AgAlSTe (Cc) was studied in rev-vdW-DF2, where its ΔEf equals -0.60 eV atom⁻¹.
InGa3Al2Sb6 (P3m1) was studied in PET-OMat-S (machine-learned potential), where its lowest optical phonon frequency at Γ (imaginary shown as negative) equals 25.94 1/cm, its κl,avg (300 K) equals 9.605 W/m-K, its phonon thermal conductivity perpendicular to the c-axis at 300 K equals 10.58 W/m-K, its κL along the c axis at 300 K equals 7.654 W/m-K and its isotopically pure lattice thermal conductivity κ_pure at 300 K, averaged over x, y and z equals 9.708 W/m-K.
Within r2SCAN+D3(BJ), Pt2Se3Te (P3m1) (at 1 GPa) is found to have a DOS near EF (about ±0.2 eV) of 0.267 states/eV per atom.
Within r2SCAN, Ti2PdN (P63/mmc) is found to have a phonon-limited basal-plane resistivity at 300 K of 31.60 μΩ cm, a phonon resistivity ρph parallel to c at T = 300 K of 45.62 μΩ cm, an EPC constant λ of 0.609 and an electronic MFP λe (T = 300 K) of 3.544 nm.
Within PBEsol, In4SSe (C2/m) (remark: without LO-TO splitting) is found to have a highest phonon wavenumber at q = 0 (without LO–TO splitting) of 183 1/cm.
Within PBEsol, In3GaBNP4 (Cm) is found to have a ΔEf of -0.10 eV atom⁻¹.
Within mBJ, LiScNiSi (F-43m) is found to have an orientationally averaged effective hole mass (harmonic average) of 0.419 m0.
Within rVV10, cadmium bromide (P3m1) is found to have a cell volume per atom of 29.4 A^3/atom.